Computed values

[r2SCAN+rVV10] amorphous CaMgSi2O6, reaction Ca-O + H2O → Ca-OH + H-O of one molecule with one Ca-O bond, at one 2.24 Å bond picked for a low transition state, with the attacked Ca bonded to 5 O, and the leaving O to 1 Si, 1 Mg and 1 Ca at angles of 99° and 107° to the bond, before the molecule comes (remark: a learned potential made the glass): Bader charge on Ca at the site of attack = 1.61 e, Bader charge of the leaving oxygen = -1.60 e